reaction Rh(Me-amd)(CO)2* + O* → Rh(CH3NC(CH3)NCH2)(CO)2* + OH* on Rh(111), Me-amd: N,N'-dimethylacetamidinate by harmonic transition-state theory on rev-vdW-DF2 (remark: this method missed its lab check on barriers) -> log10 of the forward rate constant in s⁻¹ at 200 °C, per site at unit coverages 0.7, log10 of the forward rate constant in s⁻¹ at 300 °C, per site at unit coverages 2.8, log10 of the forward rate constant in s⁻¹ at 400 °C, per site at unit coverages 4.2